Computed values

WO3 glass, reaction W-O + HBr → W-Br + H-O of one molecule with one W-O bond, at one 1.7 Å bond picked for a low transition state, with the attacked W bonded to 4 O, and the leaving O to 1 W, in the product
functional: r2SCAN+rVV10
remark: a learned potential made the glass; other bonds change too; its cells are open ones, with large voids; the molecule splits at another bond first; the attacked bond doesn't fully break
interatomic distance from the attacked W center to the leaving-group O: 1.84 Å
separation between the W under attack and the incoming molecule's Br: 2.88 Å
d(Br_molecule–H_transferred): 4.16 Å
O(leaving)–H(transferred) distance: 0.98 Å